wet-etch step in which aqueous H₂O₂ breaks the Hf-O bond of the HfO₂ cluster model Hf(OH)₂F-OHf(OH)₃ while keeping its own O-O bond, microsolvated by 3 extra waters, 1 mol/L etchant, metal binds the entering ligand first by PBE0-D3(BJ)/SMD//B3LYP-D4 (remark: this method missed its lab check; includes the metal's uptake of water; the metal may hold too few waters; forms with a further bridge, which can be much lower, were left out) -> Gibbs free energy at 25 °C of the 3rd intermediate (bond uncleaved, newly coordinated non-aqua ligand on the metal) minus that of the isolated reactants -102.3 kJ/mol, G_rel of the 4th TS (Hf–O bond-breaking step, 25 °C, separated reactants as reference) -46.6 kJ/mol, free energy of the product complex with respect to the isolated reactants at 25 °C -71.5 kJ/mol
near-interface C_O plus H in an a-HfO₂/a-InGaZnO₄ stack, in the amorphous InGaZnO₄, 1.0 Å away from interface 2 by HISS (remark: one site in one model; a metastable level in HSE06; the passivant doesn't stay bonded at the defect; includes a wider rearrangement of the stack; an unsure charge correction; the same calculation in HSE06 missed its lab check) -> +6/+5 CTL referenced to the VBM of amorphous InGaZnO₄ 1.22 eV
amorphous In-Ga mixed oxide with a molar In-to-Ga ratio of 1:1, 108 O atoms, melt-quench model no. 7, without defects by r2SCAN (remark: not checked against measurements; a learned potential made the glass) -> O 1s XPS binding energy shift from the all-O average (initial-state approximation, mean of the 29 sites bonded to 1 In and 2 Ga) 0.06 eV
monoclinic HfO₂ (P2₁/c, No. 14), pair made of a Ca-for-Hf substitution and a S-for-O substitution (Ca_Hf–S_O), lowest-energy configuration for each charge state by HSE06 (remark: not checked against measurements) -> lowest diagonal component of the elastic dipole tensor in its principal axes, for charge state -2 and a Fermi level at the valence band edge (positive if it swells the crystal) 2.7 eV, intermediate principal value of the elastic dipole tensor (positive = expansive) for charge state -2, Fermi level at the VBM 21.0 eV, maximum principal elastic dipole, charge -2, EF − E_VBM = 0 (positive for expansion) 33.4 eV
TiN (Fm-3m), B step (close-packed, with a triangular microfacet) on the Ti-ended (111) surface, unreconstructed, one layer high, from the vicinal (331) surface with terraces 6.0 Å wide, second lowest-energy edge termination in PBEsol at midway chemical potentials, whose least coordinated atom is Ti with 2 neighbours, with 0.33 fewer N atoms per period than the crystal and its terraces would have by PBEsol (remark: such dipoles came out smaller than the few measured ones) -> dipole moment per step-edge period μ_step (positive for a work function decrease) 0.483 D
Al7BN8 (Cm), Y on Al's site, an ordered alloy, on the 4b site with 4 N neighbours at a mean 1.90 Å by r2SCAN (remark: this charge state isn't settled) -> QTAIM charge of the Y atom with the defect in the -2 charge state 1.83 e
hydroxylated hexagonal La2O3(0001), with 10.0 OH per nm², band of the bend of OH bonded to three La (mixed with the antisymmetric La-O stretch of O bonded to Hf and three La; skeletal bend at La bonded to eight O; the 4th highest in wavenumber of 4 such; one mode per cell) at the reacting site before the step O-H* + O-HfCl3* → (O)2HfCl2* + HCl (earlier: HfCl4 binds at O-H and loses Cl as HCl), 1.2 nm² cell by r2SCAN+rVV10 (remark: one of several forms of this termination; less sure, as it couples to atoms that were held) -> contribution of the assigned motion to the band 27 %
Rh (Fm3̄m, No. 225), randomly distributed Br_Rh substitutional defects, concentration of 5.8 per 100 host sites by r2SCAN on PBEsol geometries -> rough proportion of the projected density of states (PDOS) at the Fermi energy due to rhodium 99 %, rough proportion of the projected density of states (PDOS) at the Fermi energy due to bromine 1 %